Calculated properties

monoclinic CrVTe₄ (chromium vanadium telluride) (P2/m) by r2SCAN meta-GGA => net spin moment 0.84 μB/atom
rhombohedral intermetallic GdNi₃ (R3̄m) by DFT (PBE) => net spin moment 1.70 μB/atom [lab value: saturation moment per atom 1.64 μB (probably not fully saturated)]
rhombohedral YNb₄N₅ (yttrium niobium nitride) (R3̄m) by r2SCAN meta-GGA => net spin moment 0.00 μB/atom
triclinic H₄O₅S (P1̄) by r2SCAN meta-GGA => net spin moment 0.00 μB/atom
triclinic ordered W₀.₅Mo₀.₅O₂ (P1̄) by r2SCAN meta-GGA => net spin moment 0.00 μB/atom
trigonal intermetallic MgIn₅ (P3̄m1) by r2SCAN meta-GGA => net spin moment 0.00 μB/atom
stannite CuInS₄Zn₂ (I4̄2m) by r2SCAN meta-GGA => net spin moment 0.00 μB/atom
KLi2S2 (I4/mmm) by DFT (PBE) => net spin moment 0.00 μB/atom
orthorhombic ordered LiI₀.₅Br₀.₅ (Pmc2₁) by r2SCAN+rVV10 => net spin moment 0.00 μB/atom
rhombohedral Rb₂K₂BeP₂ (rubidium potassium beryllium phosphide) (R3̄m) by HSEsol => net spin moment 0.00 μB/atom
orthorhombic NaIrO₃ (sodium iridium oxide) (Cmcm) by DFT (PBE) => net spin moment 0.00 μB/atom
hexagonal NaNbS₂ (sodium niobium sulfide) (P6₃/mmc) by rev-vdW-DF2 => net spin moment 0.00 μB/atom